Computed values

r2SCAN gives cubic Sc12Cu6In [No. 204] a Sc-site Vzz of -1.43 ×10²¹ V/m², a Sc quadrupolar asymmetry parameter ηQ of 0.50, an abs(CQ) for Sc of 7.61 MHz, a maximum scandium nuclear quadrupole resonance (NQR) frequency of 1.59 MHz, a Cu-site Vzz of 7.56 ×10²¹ V/m² and a Cu quadrupolar asymmetry parameter ηQ of 0.95. r2SCAN gives orthorhombic Pd7P [No. 41] a P-site Vzz of -2.37 ×10²¹ V/m² and a P quadrupolar asymmetry parameter ηQ of 0.24. r²SCAN+rVV10 gives trigonal S [No. 152] a S-site Vzz of -26.4 ×10²¹ V/m², a S quadrupolar asymmetry parameter ηQ of 0.53, an abs(CQ) for S of 44.3 MHz and a maximum sulfur nuclear quadrupole resonance (NQR) frequency of 23.2 MHz. r2SCAN gives orthorhombic GdAcO3 [No. 62] a Gd-site Vzz of 6.17 ×10²¹ V/m², a Gd quadrupolar asymmetry parameter ηQ of 0.60, an abs(CQ) for Gd of 189 MHz, a maximum gadolinium nuclear quadrupole resonance (NQR) frequency of 100 MHz, an Ac-site Vzz of -32.7 ×10²¹ V/m² and an Ac quadrupolar asymmetry parameter ηQ of 0.54. r²SCAN+U predicts that delafossite AgCrO2 has an O-site Vzz of 3.65 ×10²¹ V/m², an O quadrupolar asymmetry parameter ηQ of 0.00, an abs(CQ) for O of 2.26 MHz and a maximum oxygen nuclear quadrupole resonance (NQR) frequency of 0.678 MHz. r²SCAN+rVV10 predicts that monoclinic C6N2Se2S2Cl2 [No. 14] has a N-site Vzz of -5.46 ×10²¹ V/m², a N quadrupolar asymmetry parameter ηQ of 0.99, an abs(CQ) for N of 2.70 MHz, a maximum nitrogen nuclear quadrupole resonance (NQR) frequency of 2.69 MHz, a Se-site Vzz of -65.7 ×10²¹ V/m² and a Se quadrupolar asymmetry parameter ηQ of 0.69. r2SCAN gives LiAgRhCl6 [P-31c] a Li-site Vzz of 0.00 ×10²¹ V/m², an Ag-site Vzz of -1.12 ×10²¹ V/m², an Ag quadrupolar asymmetry parameter ηQ of 0.00, a Rh-site Vzz of -4.34 ×10²¹ V/m², a Rh quadrupolar asymmetry parameter ηQ of 0.00 and a Cl-site Vzz of 20.2 ×10²¹ V/m². r²SCAN+rVV10 predicts that triclinic VTe4At [No. 2] has a V-site Vzz of 2.56 ×10²¹ V/m², a V quadrupolar asymmetry parameter ηQ of 0.66, an abs(CQ) for V of 3.21 MHz, a maximum vanadium nuclear quadrupole resonance (NQR) frequency of 0.657 MHz, an At-site Vzz of -64.6 ×10²¹ V/m² and an At quadrupolar asymmetry parameter ηQ of 0.10. r2SCAN predicts that ScRu5Ga6 [Immm] has a Sc-site Vzz of 2.54 ×10²¹ V/m², a Sc quadrupolar asymmetry parameter ηQ of 0.93, an abs(CQ) for Sc of 13.5 MHz and a maximum scandium nuclear quadrupole resonance (NQR) frequency of 2.63 MHz. r2SCAN predicts that Ba2Fe2Si2C [C2/m] has a Ba-site Vzz of 3.40 ×10²¹ V/m², a Ba quadrupolar asymmetry parameter ηQ of 0.63, an abs(CQ) for Ba of 19.4 MHz, a maximum barium nuclear quadrupole resonance (NQR) frequency of 10.3 MHz, a Fe-site Vzz of -4.15 ×10²¹ V/m² and a Fe quadrupolar asymmetry parameter ηQ of 0.22. r2SCAN gives monoclinic Ba3Th2UN6 [No. 12] a Th-site Vzz of 54.6 ×10²¹ V/m², a Th quadrupolar asymmetry parameter ηQ of 0.01, an abs(CQ) for Th of 4106 MHz and a maximum thorium nuclear quadrupole resonance (NQR) frequency of 1232 MHz. r2SCAN gives trigonal TlGa2F9 [No. 150] a Tl-site Vzz of -13.0 ×10²¹ V/m², a Tl quadrupolar asymmetry parameter ηQ of 0.00, a Ga-site Vzz of -0.61 ×10²¹ V/m², a Ga quadrupolar asymmetry parameter ηQ of 0.00, an abs(CQ) for Ga of 2.54 MHz and a maximum gallium nuclear quadrupole resonance (NQR) frequency of 1.27 MHz.